First-principles data

formula; space group; functional; remark; result
Ni14AlGe; P4/mmm; r2SCAN; -; "zz component of the Al electric-field-gradient tensor in its principal axis system -0.17 ×10²¹ V/m²; Al-site field-gradient asymmetry parameter 0.00; modulus of the aluminum nuclear quadrupole coupling e²Qq/h 0.608 MHz; Al NQR frequency ν_NQR (highest line) 0.182 MHz"
Rb2KPu3O12; R-3m; r²SCAN+U; -; "average Bader charge of Rb 0.92 e; average Bader charge of K 0.88 e; average Bader charge of Pu 2.80 e; average Bader charge of O -0.93 e"
TiRhGe; P-62m; r2SCAN; -; "R(450 nm) 54 %; R(550 nm) 50 %; R(633 nm) 52 %; R(650 nm) 53 %"
C5H4ClNO2; P21/c; r²SCAN+rVV10 shifted to the HSE06 gap; -; "zero-frequency electronic refractive index 1.85; high-frequency relative permittivity 3.42; real part of the complex refractive index at 589 nm 1.93; long-wavelength refractive-index anisotropy 0.608; birefringence Δn at 589 nm 0.766; absorption threshold for vertical transitions at α = 1 μm⁻¹ 3.78 eV"
Pb3CuY5; #193; r2SCAN; -; "bare plasma frequency ω_pl 2.13 eV; root mean square (RMS) electron velocity on the Fermi surface 2.77 ×10⁵ m/s; ρ_0λ product 32.3 ×10⁻¹⁶ Ω m²; minimum plasma frequency 1.52 eV; ω_p,max 3.00 eV; product of resistivity and electron mean free path along the most favourable axis 17.4 ×10⁻¹⁶ Ω m²"
Pd8Si2Se; #12; r2SCAN; -; "σ_abs/V for a small spherical nanoparticle in water at λ = 400–700 nm 18 μm²/μm³; σ_abs/V for a small spherical nanoparticle in water at λ = 700–1350 nm 5.8 μm²/μm³"
La5GeBi2; Pbam; r²SCAN+rVV10; -; "bare plasma frequency ω_pl 1.60 eV; root mean square (RMS) electron velocity on the Fermi surface 1.89 ×10⁵ m/s; ρ_0λ product 39.3 ×10⁻¹⁶ Ω m²; minimum plasma frequency 1.15 eV; ω_p,max 1.96 eV; product of resistivity and electron mean free path along the most favourable axis 28.8 ×10⁻¹⁶ Ω m²"
Cs2BH4; #11; r²SCAN+rVV10; -; "shortest B–H distance 1.23 Å; shortest Cs–H distance 3.07 Å"
Ag13Pd2; #2; r2SCAN; -; "shortest Pd–Ag distance 2.83 Å; nearest-neighbour spacing d(Ag–Ag) 2.85 Å"
FePtAu2; P4mm; r2SCAN; -; "saturation magnetic polarisation J_s 0.66 T; spin polarization at the Fermi level -46 %"
Co9V2Ti; #123; r2SCAN; -; "shortest V–Co distance 2.45 Å; nearest-neighbour spacing d(Co–Co) 2.47 Å; shortest Ti–Co distance 2.50 Å"
C8H24F6N2Tc; R-3; r²SCAN+rVV10; -; "depth of the opposite-spin VBM below the overall VBM 2.74 eV; spin splitting between the conduction band edges 1.34 eV"
Sr3Fe2GeO9; P-3m1; r²SCAN+U; -; "color coordinate L* 47; a* value 9; CIE 1976 b* coordinate -16; chroma C* 18"
GaCuCl4; #33; r2SCAN; -; "rate of change of the band gap with pressure 37.9 meV/GPa; calculated hydrostatic deformation potential of the gap (dE_g/dlnV) -0.33 eV; calculated V(∂E_g^dir/∂V) -0.33 eV; bulk modulus of elasticity 8.8 GPa"
MoTeS; #160; r²SCAN+SOC; -; r2SCAN-calculated gap including spin-orbit effects 0.60 eV
Pd6Fe2Ti; #69; r2SCAN; -; "saturation magnetic polarisation J_s 0.64 T; spin polarization at the Fermi level -26 %"
Sc4CoGa12; Im-3m; r2SCAN; -; E_form -0.5 eV atom⁻¹
Ir5Sc2B2P; #127; r2SCAN; -; "imaginary part of the interband dielectric function at 3 eV 17; imaginary part of the interband dielectric function at 5 eV 14"
AgPtPd2Ca4; #166; r2SCAN; -; "elastic constant C11 94.4 GPa; elastic constant C12 43.7 GPa; elastic constant C13 40.1 GPa; elastic constant C33 97.9 GPa; elastic constant C44 25.9 GPa; elastic constant C14 0.0 GPa"
PrMn2Si2; I4/mmm; r2SCAN; -; "σ_abs/V for a small spherical nanoparticle in water at λ = 400–700 nm 12 μm²/μm³; σ_abs/V for a small spherical nanoparticle in water at λ = 700–1350 nm 4.6 μm²/μm³"
YbSb2S4; #62; HSE06; -; calculated E_g 0.0 eV
Ta2Mn5AlB2; P4/mbm; r2SCAN; metallic, and in good metals electrons carry most of the heat; "Pugh's ductility index (B/G) 1.50; longitudinal sound velocity 6.06 km s⁻¹; transverse speed of sound 3.60 km s⁻¹; average acoustic velocity 3.99 km s⁻¹; characteristic Debye temperature Θ 524 K; minimal lattice thermal conductivity (k_min) 1.4 W/(m K)"
KAuPSe2S; C2/m; HSE06; -; "calculated lowest direct bandgap 2.00 eV; calculated E_g^SOC 1.83 eV; calculated minimum vertical band gap in the presence of SOC 1.97 eV"
Ba3S4I2; #15; r²SCAN+rVV10; -; "average Bader charge of Ba 1.49 e; average Bader charge of S -0.75 e; average Bader charge of I -0.74 e"